DFT results

Formula; Space group; System; Theory; Remark; Result
SrGe3Si4; R-3m; -; r²SCAN; -; "modulus of rigidity 55 GPa; Young's modulus 132 GPa"
Sn17Ge6; I-43m; temperature: 300, bands: hse06, carriers: holes, doping: 19; perturbation theory (r2SCAN); -; electronic contribution to the dielectric constant as entered in AMSET 16.4
Y2Mo3O12 (yttrium molybdate); C2/c, monoclinic; (021) slab; r²SCAN; perhaps lowered by a distortion; surface energy 0.6 J/m^2
Ag3Cd2In intermetallic; P2/c, monoclinic; -; r2SCAN, from the Fermi surface; -; direction-averaged plasma frequency 7.60 eV
NbGaSi (niobium gallium silicide); I41/amd, tetragonal; spin-orbit: if heavy; r²SCAN; -; 300 K resistivity of 8-nm-wide square nanowires from r2SCAN, corrected for spin-orbit interaction where applicable 42.1 uOhm cm
V5MoGe2 (vanadium molybdenum germanide); C2, monoclinic; -; r²SCAN; -; formation energy -0.4 eV/atom
Ca3LaIr intermetallic; P4/mmm, tetragonal; -; r²SCAN; -; "spectral bandwidth of optical hyperbolicity 0.00 eV; C* 7; lightness index L* 77; a* 7; b* 1; lowest of the three principal plasma energies 2.95 eV"
Rb2CaSnTe4; I-42m; -; r2SCAN+rVV10; -; bulk modulus K 19 GPa
Hf4TiSn3O16 (hafnium titanium tin oxide); Immm, orthorhombic; -; MPB, on r2SCAN with the gap of HSE06; -; shortest wavelength with anomalous dispersion in a waveguide 590 nm
CdAlSbTe; R3m, rhombohedral; -; r2SCAN+rVV10; -; bulk modulus K 49 GPa
Ba(IO3)2 (barium iodate); C2/c, monoclinic; gap: HSE06, wavelength: 589, thickness: 500; r2SCAN+rVV10; -; calculated Kane parameter E_p for the transition across the lowest direct bandgap 1.27 eV
CuTiO3; Cm; -; r2SCAN+U; -; "site magnetic moment (max.) 0.69 Bohr magnetons; net magnetization 0.00 T; ferromagnetic stabilization energy relative to the lowest competing magnetic order -1 meV per magnetic atom"